With r²SCAN, we obtain for orthorhombic Sn3Ge2Si in No. 44 a wavenumber of the lowest-lying optical phonon at the Brillouin zone centre (negative if imaginary) of 60.12 cm^-1, an average κ_L at 300 K of 22.41 W m-1 K-1 and an average lattice thermal conductivity of the isotopically pure crystal at 300 K of 24.71 W m-1 K-1.

Calculations on tetragonal B2NP in No. 115 ((110) in-plane biaxial strain of +1.5%) with PET-OMat-S (machine-learned potential) yield a wavenumber of the lowest-lying optical phonon at the Brillouin zone centre (negative if imaginary) of 257.3 cm^-1.

With rVV10, we obtain for monoclinic Pd2GeO6 in No. 12 a wavenumber of the lowest-lying optical phonon at the Brillouin zone centre (negative if imaginary) of 123.3 cm^-1.

Calculations on tetragonal Hg2Au4YLa5 in No. 107 with r²SCAN yield a wavenumber of the lowest-lying optical phonon at the Brillouin zone centre (negative if imaginary) of 17.90 cm^-1.

With GGA-PBEsol, we obtain for orthorhombic Cu2LiAgBr4 in No. 23 (using the KLiCu2Br4 cell parameters) a wavenumber of the lowest-lying optical phonon at the Brillouin zone centre (negative if imaginary) of -25.10 cm^-1.

With PET-MAD-S 1.6+D3(BJ) (machine-learned potential), we obtain for Fr3YF6 in I4/m a wavenumber of the lowest-lying optical phonon at the Brillouin zone centre (negative if imaginary) of 40.17 cm^-1.

Calculations on rhombohedral AgK2Cs3Sb2 in No. 166 with DFT-LDA yield a wavenumber of the lowest-lying optical phonon at the Brillouin zone centre (negative if imaginary) of 36.76 cm^-1.

With SevenNet-l3i5 (machine-learned potential), we obtain for rhombohedral PtNiF6 in No. 148 a wavenumber of the lowest-lying optical phonon at the Brillouin zone centre (negative if imaginary) of 130.4 cm^-1.

Calculations on rhombohedral Zn3Hg2Mg2Te7 in No. 160 with r²SCAN yield a wavenumber of the lowest-lying optical phonon at the Brillouin zone centre (negative if imaginary) of 14.80 cm^-1.

Calculations on LaRhH6 in R-3m with HSE yield a wavenumber of the lowest-lying optical phonon at the Brillouin zone centre (negative if imaginary) of 79.42 cm^-1.

Calculations on CrB-type VB in Cmcm with vdW-DF3-opt2 yield a wavenumber of the lowest-lying optical phonon at the Brillouin zone centre (negative if imaginary) of 282.8 cm^-1.

With GGA-PBEsol, we obtain for trigonal Sn4Ge7Si in No. 156 a wavenumber of the lowest-lying optical phonon at the Brillouin zone centre (negative if imaginary) of 26.46 cm^-1.

Calculations on tetragonal ordered AlAs0.5Sb0.5 in No. 115 ((001) in-plane biaxial strain of -1.2%) with HSE yield a wavenumber of the lowest-lying optical phonon at the Brillouin zone centre (negative if imaginary) of 84.30 cm^-1.

With PET-OMat-S (machine-learned potential), we obtain for MgTaRh2 in I4/mmm a wavenumber of the lowest-lying optical phonon at the Brillouin zone centre (negative if imaginary) of 131.8 cm^-1.

With r²SCAN, we obtain for BaIn2Ga2 in I4/mmm (at 4 GPa) a wavenumber of the lowest-lying optical phonon at the Brillouin zone centre (negative if imaginary) of 51.93 cm^-1.

With r²SCAN, we obtain for monoclinic AlLaSe2 in No. 4 a wavenumber of the lowest-lying optical phonon at the Brillouin zone centre (negative if imaginary) of 78.28 cm^-1.

Calculations on tetragonal vanadium phosphide in No. 109 with HSE yield a wavenumber of the lowest-lying optical phonon at the Brillouin zone centre (negative if imaginary) of 240.6 cm^-1.

With GGA-PBEsol, we obtain for thortveitite-type indium disilicate (uniaxial strain ε = -1.6% along [010]) a wavenumber of the lowest-lying optical phonon at the Brillouin zone centre (negative if imaginary) of 106.7 cm^-1, an average ε_∞ of 3.513 and a polarization-averaged long-wavelength refractive index of 1.874.

With PET-MAD-S 1.6 (machine-learned potential), we obtain for NbWTi2Si4 in Pmm2 a wavenumber of the lowest-lying optical phonon at the Brillouin zone centre (negative if imaginary) of -63.02 cm^-1.

Calculations on tetragonal SnCdNa2Te4 in No. 82 with MACE-MPA-0 (machine-learned potential) yield a wavenumber of the lowest-lying optical phonon at the Brillouin zone centre (negative if imaginary) of 30.24 cm^-1.

With r²SCAN, we obtain for trigonal Co9TiTa2 in No. 164 ((0001) in-plane biaxial strain of -3%) a wavenumber of the lowest-lying optical phonon at the Brillouin zone centre (negative if imaginary) of 114.1 cm^-1.

Calculations on Cs2RbTlF4 in P2/m with vdW-DF2 yield a wavenumber of the lowest-lying optical phonon at the Brillouin zone centre (negative if imaginary) of 18.51 cm^-1.

With rVV10, we obtain for trigonal NbTi4S5Se5 in No. 156 a wavenumber of the lowest-lying optical phonon at the Brillouin zone centre (negative if imaginary) of 16.72 cm^-1.

Calculations on orthorhombic ordered Sc0.5Ga0.5N in No. 59 with GGA-PBEsol yield a wavenumber of the lowest-lying optical phonon at the Brillouin zone centre (negative if imaginary) of 55.46 cm^-1.

With MACE-MPA-0 (machine-learned potential), we obtain for tetragonal PdNiLaAs2 in No. 119 ((110)-plane biaxial strain: +1.5%, cell clamped out of plane) a wavenumber of the lowest-lying optical phonon at the Brillouin zone centre (negative if imaginary) of -39.73 cm^-1.

With HSE, we obtain for Ni3InSn2 in P6/mmm (+3% biaxial strain in the (0001) plane) a wavenumber of the lowest-lying optical phonon at the Brillouin zone centre (negative if imaginary) of 82.75 cm^-1.

Calculations on tetragonal Cu2AuAsTe4 in No. 121 with PET-OMat-S (machine-learned potential) yield a wavenumber of the lowest-lying optical phonon at the Brillouin zone centre (negative if imaginary) of 37.40 cm^-1.

Calculations on orthorhombic Mo3Nb2Ti in No. 35 ((100) in-plane biaxial strain of +2.4%) with GGA-PBEsol yield a wavenumber of the lowest-lying optical phonon at the Brillouin zone centre (negative if imaginary) of 63.37 cm^-1.

With r2SCAN+D4, we obtain for orthorhombic ordered Ba0.5Sr0.5O2 in No. 65 ((100) in-plane biaxial strain of +0.5%) a wavenumber of the lowest-lying optical phonon at the Brillouin zone centre (negative if imaginary) of -70.14 cm^-1, an average ε_∞ of 3.234 and a polarization-averaged long-wavelength refractive index of 1.798.

Calculations on Ba2PtAu in Amm2 with HSE yield a wavenumber of the lowest-lying optical phonon at the Brillouin zone centre (negative if imaginary) of 50.61 cm^-1.

With SevenNet-0 (machine-learned potential), we obtain for tetragonal SnAu2MgSr in No. 119 a wavenumber of the lowest-lying optical phonon at the Brillouin zone centre (negative if imaginary) of 38.45 cm^-1.

Calculations on hexagonal NbWTa2P4 in No. 187 with GGA-PBEsol yield a wavenumber of the lowest-lying optical phonon at the Brillouin zone centre (negative if imaginary) of 104.5 cm^-1, a basal-plane ρ_e-ph at 300 K of 24.03 micro-ohm cm, a phonon resistivity ρ_ph parallel to c at T = 300 K of 21.22 micro-ohm cm, an EPC constant λ of 0.222 and a mean free path of electrons at 300 K of 11.35 nm.